Computed values

LaSn3NbW3O16 (P1) / r²SCAN / formation energy per atom -2.33 eV per atom
Ga<sub>4</sub>Au<sub>3</sub>NaS<sub>8</sub> (C2, no. 5) / r2SCANh / formation energy per atom -0.71 eV per atom
NaGe3O (R-3m) / r2SCAN+rVV10 / formation energy per atom -0.78 eV per atom
TiNbCd2 (P4mm) / r²SCAN / formation energy per atom 0.00 eV per atom
Zr<sub>7</sub>Al<sub>2</sub>MgN<sub>11</sub> (Cm, no. 8) / r²SCAN / formation energy per atom -1.71 eV per atom
ZrC<sub>7</sub> (P-43m, no. 215) / r²SCAN / formation energy per atom 1.46 eV per atom
W<sub>3</sub>Ta<sub>2</sub>Sb<sub>2</sub> (I4/mmm, no. 139) / r²SCAN / formation energy per atom 0.01 eV per atom
ZnTl<sub>2</sub>Te<sub>2</sub> (Ibam, no. 72) / r²SCAN / formation energy per atom -0.41 eV per atom
chalcopyrite ZnSiP<sub>2</sub> (I-42d, no. 122) / HSE06 / formation energy per atom -0.39 eV per atom; vs experiment: formation enthalpy = -123.9 kJ/mol
IrCoFe<sub>2</sub> (Fm-3m, no. 225) / r²SCAN / formation energy per atom -0.19 eV per atom
AgInTe2 (I-42d) / r²SCAN / formation energy per atom -0.38 eV per atom; vs experiment: formation enthalpy = -123 kJ/mol
GaSeCl (Pnnm) / r²SCAN / formation energy per atom -1.02 eV per atom
HgBe<sub>2</sub>P<sub>2</sub> (P-3m1, no. 164) / r2SCAN+rVV10 / formation energy per atom -0.03 eV per atom
Ti<sub>2</sub>GeC MAX phase / r²SCAN / formation energy per atom -0.89 eV per atom
BaPb3O (P4/nmm) / r²SCAN / formation energy per atom -1.02 eV per atom
Ba<sub>4</sub>P<sub>6</sub>N<sub>12</sub>S (I-43m, no. 217) / r2SCAN+rVV10 / formation energy per atom -1.11 eV per atom
Tc<sub>2</sub>NbN<sub>2</sub> (R-3m, no. 166) / vdW-DF-cx / formation energy per atom -0.62 eV per atom
Cu<sub>2</sub>TlCsO<sub>2</sub> (Imm2, no. 44) / r2SCAN+U / formation energy per atom -0.88 eV per atom
Nb<sub>3</sub>TeI<sub>3</sub>Cl<sub>4</sub> (P3m1, no. 156) / r2SCAN+rVV10 / formation energy per atom -1.09 eV per atom
RhCo<sub>3</sub>O<sub>6</sub> (R3, no. 146) / r²SCAN / formation energy per atom -1.20 eV per atom
BeAs<sub>2</sub> (C2/c, no. 15) / r²SCAN / formation energy per atom -0.24 eV per atom
WOF<sub>2</sub> (I4/m, no. 87) / r2SCAN+U / formation energy per atom -2.38 eV per atom
Tl2La2Ag4ThTe8 (C2/m) / r²SCAN / formation energy per atom -0.95 eV per atom
SnCdAg<sub>4</sub> (Amm2, no. 38) / r²SCAN / formation energy per atom 0.00 eV per atom